{"compound": "ordered Al0.5Ga0.5P0.5As0.5", "space_group": "I-4m2", "method": "GFN1-xTB (tight binding)", "remark": "doubtful: the cell and its end members may not have kept one structure", "energy of mixing from Al2PAs and Ga2PAs in the P4/mmm structure [meV/atom]": -38.55}
{"compound": "AlGa3P2As2", "space_group": "I4/mmm", "method": "HSE06", "remark": "doubtful: it includes the strain energy of another functional's geometry", "energy of mixing from Al2PAs and Ga2PAs in the P4/mmm structure [meV/atom]": 8.459}